Simulation summary

Hf0.5Zr0.5O2 in the tetragonal P42/nmc phase with 6.25% germanium substitution on the cation sublattice, coherent with the (001) plane of the polar phase at 0% biaxial strain, in its own most stable orientation, one SQS supercell (Hf15Zr15Ge2O64); LDA (remark: the same calculation in r2SCAN+rVV10 missed its lab check; the tetragonal cell is distorted, and is tetragonal only on average; functionals disagree widely); average low-frequency dielectric constant at constant strain: 36.0; out-of-plane static permittivity at fixed strain, fourfold axis in plane: 41.1; smallest principal static relative permittivity, strain-clamped: 19.0; intermediate principal low-frequency dielectric constant at constant strain, ionic plus electronic: 38.5; maximum principal value of the clamped static dielectric tensor (constant strain): 50.4
HfO2 doped with 12.5% W (cation-site basis) in the polar orthorhombic Pca2_1 phase, with 6.25% cation vacancies (cation-site basis) as charge compensation, unstressed, disorder represented by a single Hf26W4O64 quasirandom cell; r2SCAN; average low-frequency dielectric constant at constant strain: 25.0; κ along the long axis a (static, fixed strain): 20.9; ε22^S (static): 26.6; static dielectric constant parallel to the polarization axis c at constant strain: 27.7
charge-compensated Lu-doped tetragonal ZrO2 (P42/nmc) with Lu on 18.8% of cation sites and vacancies on 4.69% of O sites, unstressed, disorder represented by a single Zr26Lu6O61 quasirandom cell; r2SCAN+rVV10 (remark: this method missed its lab check; nearer to cubic than to tetragonal); average low-frequency dielectric constant at constant strain: 35.0; smallest principal static relative permittivity, strain-clamped: 27.1; intermediate principal low-frequency dielectric constant at constant strain, ionic plus electronic: 34.5; maximum principal value of the clamped static dielectric tensor (constant strain): 43.3
Sc-substituted m-phase Hf0.5Zr0.5O2 (P21/c) with a Sc cation fraction of 6.25% and a compensating O-vacancy fraction of 1.56%, coherent with the (001) plane of the polar phase at 0% biaxial strain, in its own most stable orientation, one SQS supercell (Hf15Zr15Sc2O63); PBEsol (remark: not checked against measurements); average low-frequency dielectric constant at constant strain: 19.1; out-of-plane static permittivity at fixed strain, long axis along the film normal and twofold axis in plane: 16.2; one third of the trace of the optical dielectric tensor: 5.10; smallest principal static relative permittivity, strain-clamped: 16.0; intermediate principal low-frequency dielectric constant at constant strain, ionic plus electronic: 20.4; maximum principal value of the clamped static dielectric tensor (constant strain): 21.0